Simulation summary

[r2SCAN] Cl impurity at the Σ9 (114)[1-10] symmetric tilt grain boundary in face-centered cubic Cu, on an Cu site in the boundary plane, one solute per 1.08 nm² (remark: this method missed its lab check): segregation energy from a substitutional site in bulk Cu (negative if bound) = -0.31 eV